Simulation summary

ordered SnS0.5Se0.5 (Pmc21), nanosheet, 4 layers; DFT-LDA (remark: doubtful); CBM depth below vacuum 4.11 eV
V2Sn3S10 (C2/m), sheet, 2 layers; r²SCAN+D3(BJ); CBM depth below vacuum 6.33 eV
ordered Cd0.6Zn0.4S0.6Te0.4 (Cm), (010)-oriented surface, 4.2 Å film; HSE06 hybrid DFT; CBM depth below vacuum 3.15 eV
BeCdO2 (I-42d), (110) surface, 8.2 Å film; TASK; CBM depth below vacuum 2.80 eV
KCd2F5 (Immm), (100)-oriented surface, 5.2 Å film; HISS; CBM depth below vacuum 3.02 eV
ordered Rb2S0.5Se0.5 (P4/mmm), (101)-oriented surface, 13.5 Å film; r²SCAN+D3(BJ); CBM depth below vacuum 0.83 eV
ThCl4 (I41/a), (100) surface, 12.9 Å film; HISS; CBM depth below vacuum 3.55 eV
Ag3MnF7 (Cm), (010) surface, 7.1 Å film; HSE06 hybrid DFT (remark: doubtful: this k-mesh is coarse for a metal); CBM depth below vacuum 4.95 eV